Computed values

Hf₂WMo₃N₆ (hafnium tungsten molybdenum nitride) (space group No. 156) (-0.8% uniaxial strain along [0001]) was studied in PBEsol, where its computed VBM–CBM gap equals 0.00 eV.
Ta₂WMoP₄ (tantalum tungsten molybdenum phosphide) (space group No. 25) (-1% uniaxial strain along [100]) was studied in PBEsol, where its computed VBM–CBM gap equals 0.00 eV.
Li₂CdZnF₆ (lithium cadmium zinc fluoride) (space group No. 146) (-1.5% biaxial strain in the (11-20) plane, other dimensions held) was studied in HSE06@PBE, where its computed VBM–CBM gap equals 6.35 eV.
Sc₂InAl₂N₅ (scandium indium aluminum nitride) (space group No. 71) (+3% uniaxial strain along [100]) was studied in PBE, where its computed VBM–CBM gap equals 1.40 eV.
the Y-Ni-Ga-Al compound Y₂Ni₈GaAl (space group No. 65) (+0.5% biaxial strain in the (010) plane) was studied in LDA, where its computed VBM–CBM gap equals 0.00 eV.
Y₂TaNbO₈ (yttrium tantalum niobium oxide) (space group No. 5) (+2% biaxial strain in the (001) plane, other dimensions held) was studied in PBE, where its computed VBM–CBM gap equals 3.67 eV.
Within HSE06@PBE, Al₃PAsSb (space group No. 156) is found to have a computed VBM–CBM gap of 1.18 eV.
Ge₃SiO₈ (space group No. 65) (+1% biaxial strain in the (100) plane) was studied in PBE, where its computed VBM–CBM gap equals 1.63 eV.